Calculated properties

At the PET-OMat-S (machine-learned potential) level, neutral Pd on the Fe site in FePdSi4 (space group R-3m) (24 atoms per supercell, pure elements as reference) shows a formation energy of 0.80 eV.
At the PBEsol level, a B2 ScRu(110) slab (d_slab = 13.4 Å) shows a computed band gap of 0.00 eV.
Experimentally, undoped GaF3 (R-3c) has a band gap of 9.8 eV. According to WC, a neutral Ga self-interstitial in GaF3 (space group R-3c) (32 atoms/cell) has a computed widest gap near the Fermi level of 3.166 eV and a computed gap between filled and empty levels of 0.000 eV.
According to r2SCAN+rVV10, a sheet of PtS2 (space group P-3m1) (2 ML) has an ionization potential of 5.76 eV.
According to PBEsol, Al substituting for Sn (next to 6 Se) in Pb4Sn3S2Se5 (space group C2) (1/6 substitution) has a lattice constant a of 7.303 Å, a lattice constant b of 29.43 Å, a lattice constant c of 4.210 Å, a mean distance from the doped site to its 6 nearest neighbours of 2.664 Å and a change in volume per atom of -1.454 %.
At the PBEsol level, V5CrSi2 (space group P-4m2) shows a volume of 12.3 Å³/atom.
At the PBEsol level, Ag16Br4SI11 (space group P3m1) shows a lattice constant a of 8.910 Å and a lattice constant c of 14.63 Å.
At the r²SCAN level, an ordered Cd0.5Zn0.5S(11-20) slab (space group R3m) (d_slab = 11.8 Å) shows a surface energy of 0.42 J/m2.